First-principles data

[r²SCAN] BaPd [Cmcm]: mean Bader basin volume (Ba) = 29.4 Å³, mean Bader basin volume (Pd) = 31.9 Å³